Simulation summary

BaPd2In3 [Cmcm] was studied in r²SCAN, where its plasma frequency along the a axis equals 3.8 eV, its plasma frequency along the b axis equals 3.6 eV and its c-axis plasma frequency equals 3.4 eV.

Holes in Lu2CCl2 [R-3m] was studied in r2SCAN + spin-orbit coupling (remark: The undoped crystal's own electrons and holes change the coefficient by 10 μV/K or more up to 10¹⁹ per cm³ at 900 K, and the second set's often at heavier doping and lower temperature too. Those values hang on the gap, and on giving electrons and holes the same relaxation time. r2SCAN usually makes a gap too narrow. HSE06 gives these bands a gap of 1.68 eV), where its Seebeck coefficient α for a doping density of 1e+18/cm³ at 300 K equals 700 μV/K, its Seebeck coefficient α for a doping density of 1e+19/cm³ at 300 K equals 503 μV/K, its Seebeck coefficient α for a doping density of 1e+20/cm³ at 300 K equals 309 μV/K and its Seebeck coefficient α for a doping density of 1e+21/cm³ at 300 K equals 153 μV/K.

Within r²SCAN, HfRuPtZn [F-43m] is found to have a resistivity ρ at 300 K of 9.5 μΩ cm.

Within r²SCAN, potassium yttrium polyphosphate [C2/c] (calculated at 300 K) is found to have a lattice thermal conductivity κL of 1.3 W/(m·K), a lattice thermal conductivity κl in the absence of isotopic disorder of 1.3 W/(m·K), a lattice thermal conductivity of a polycrystal with 100 nm grains of 1.2 W/(m·K), a thermal diffusivity of the lattice of 0.64 mm²/s, an isochoric heat capacity per unit volume of 2.04 MJ/(m³ K) and a heat-capacity-weighted relative anharmonic linewidth (% of phonon frequency) of 4.2.

Within r2SCAN+U, KLiMnO2 [C2/m] is found to have an average phonon frequency of the K atoms of 129 cm^-1, an average phonon frequency of the Li atoms of 459 cm^-1, an average phonon frequency of the Mn atoms of 203 cm^-1 and an average phonon frequency of the O atoms of 351 cm^-1.

Within r²SCAN, ZnGa2GeN4 [I-42m] (calculated at 300 K) is found to have a phononic part of the thermal conductivity for heat flow along the crystallographic a axis of 85 W/(m·K), a lattice contribution to the b-axis thermal conductivity of 85 W/(m·K) and a lattice thermal conductivity κl in the c direction of 89 W/(m·K).

Within r2SCAN + spin-orbit coupling, holes in copper vanadium selenide [P-43m] (remark: The undoped crystal's own electrons and holes change the coefficient by 10 μV/K or more up to 10¹⁸ per cm³ at 900 K, and the second set's often at heavier doping and lower temperature too. Those values hang on the gap, and on giving electrons and holes the same relaxation time. r2SCAN usually makes a gap too narrow. HSE06 gives these bands a gap of 1.69 eV) is found to have a Seebeck coefficient α for a doping density of 1e+18/cm³ at 900 K of 504 μV/K, a Seebeck coefficient α for a doping density of 1e+19/cm³ at 900 K of 515 μV/K, a Seebeck coefficient α for a doping density of 1e+20/cm³ at 900 K of 328 μV/K and a Seebeck coefficient α for a doping density of 1e+21/cm³ at 900 K of 145 μV/K.

Within r2SCAN + spin-orbit coupling, holes in Ag2CO3 [P21/m] (remark: The undoped crystal's own electrons and holes change the coefficient by 10 μV/K or more up to 10¹⁸ per cm³ at 600 K and up to 10¹⁹ at 900 K, and the second set's often at heavier doping and lower temperature too. Those values hang on the gap, and on giving electrons and holes the same relaxation time. r2SCAN usually makes a gap too narrow. HSE06 gives these bands a gap of 1.87 eV) is found to have a Seebeck coefficient α for a doping density of 1e+18/cm³ at 600 K of 709 μV/K, a Seebeck coefficient α for a doping density of 1e+19/cm³ at 600 K of 521 μV/K, a Seebeck coefficient α for a doping density of 1e+20/cm³ at 600 K of 324 μV/K and a Seebeck coefficient α for a doping density of 1e+21/cm³ at 600 K of 136 μV/K.

CuMgVO4 [Cmcm] was studied in r²SCAN, where its isochoric specific heat capacity (298 K) equals 0.653 kJ/(kg K).

Within r2SCAN + spin-orbit coupling, holes in BaTiSe3 [P63/mmc] (remark: The undoped crystal's own electrons and holes change the coefficient by 10 μV/K or more up to 10²¹ per cm³ at 300 K, up to 10²¹ at 600 K and up to 10²¹ at 900 K, and the second set's often at heavier doping and lower temperature too. Those values, of which some even have their sign reversed, hang on the overlap, and on giving electrons and holes the same relaxation time. r2SCAN can close a real gap. HSE06 gives these bands no gap) is found to have a maximum power factor divided by relaxation time at 300 K of 7.5 ×10¹⁰ W/(m K² s), a maximum power factor divided by relaxation time at 600 K of 20 ×10¹⁰ W/(m K² s) and a maximum power factor divided by relaxation time at 900 K of 28 ×10¹⁰ W/(m K² s).

Within HSE06 + spin-orbit coupling, conduction electrons in GaRhS3 [Pnma] is found to have a Seebeck coefficient α for a doping density of 1e+18/cm³ at 900 K of -801 μV/K, a Seebeck coefficient α for a doping density of 1e+19/cm³ at 900 K of -602 μV/K, a Seebeck coefficient α for a doping density of 1e+20/cm³ at 900 K of -405 μV/K and a Seebeck coefficient α for a doping density of 1e+21/cm³ at 900 K of -212 μV/K.

Within r²SCAN, Ca3Ta2O8 [I41/a] (calculated at 300 K) is found to have a lattice thermal conductivity κL of 2.0 W/(m·K), a lattice thermal conductivity κl in the absence of isotopic disorder of 2.0 W/(m·K), a lattice thermal conductivity of a polycrystal with 100 nm grains of 1.7 W/(m·K), a thermal diffusivity of the lattice of 0.82 mm²/s, an isochoric heat capacity per unit volume of 2.45 MJ/(m³ K) and a heat-capacity-weighted relative anharmonic linewidth (% of phonon frequency) of 3.5.